* V3Nb2Al (space group P4/mmm, tetragonal): r2SCAN meta-GGA elastic constant C33 273.8 GPa, elastic constant C44 24.02 GPa, Poisson's ratio (Hill) 0.380, longitudinal sound speed in the polycrystalline material 5.824 km/s, isotropic aggregate VS 2.564 km/s, Debye temperature from elastic constants 347.4 K
* FrRbNaSb (space group P-3m1, trigonal): HSE06 hybrid DFT elastic constant C33 8.06 GPa, elastic constant C44 7.24 GPa, Poisson's ratio (Hill) 0.228, longitudinal sound speed in the polycrystalline material 2.091 km/s, isotropic aggregate VS 1.241 km/s, Debye temperature from elastic constants 114.3 K
* Pb2SBr2 (space group R-3m, rhombohedral): DFT-LDA elastic constant C33 46.12 GPa, elastic constant C44 21.30 GPa, Poisson's ratio (Hill) 0.299
* SrSnZr2O6 (space group R3, rhombohedral): r2SCAN meta-GGA elastic constant C33 65.06 GPa, elastic constant C44 30.96 GPa, Poisson's ratio (Hill) 0.299, longitudinal sound speed in the polycrystalline material 4.940 km/s, isotropic aggregate VS 2.643 km/s, Debye temperature from elastic constants 349.3 K
* Sr4CuAuSb2 (space group P4/mmm, tetragonal): optB88-vdW elastic constant C33 81.07 GPa, elastic constant C44 20.42 GPa, Poisson's ratio (Hill) 0.240, longitudinal sound speed in the polycrystalline material 3.521 km/s, isotropic aggregate VS 2.058 km/s, Debye temperature from elastic constants 217.7 K
* Ba2SbBr (space group R-3m): r2SCAN meta-GGA elastic constant C33 25.46 GPa, elastic constant C44 15.51 GPa, Poisson's ratio (Hill) 0.254, longitudinal sound speed in the polycrystalline material 2.930 km/s, isotropic aggregate VS 1.683 km/s, Debye temperature from elastic constants 159.2 K
* NiWAs2 (space group P6_3/mmc, hexagonal), lattice parameters set to NiWP2 values: r2SCAN meta-GGA elastic constant C33 480.1 GPa, elastic constant C44 215.4 GPa, Poisson's ratio (Hill) 0.311, longitudinal sound speed in the polycrystalline material 6.300 km/s, isotropic aggregate VS 3.300 km/s, Debye temperature from elastic constants 462.3 K
* ZrSe2 (space group R-3m), on the lattice of SnSe2: DFT-LDA elastic constant C33 42.96 GPa, elastic constant C44 6.48 GPa, Poisson's ratio (Hill) 0.277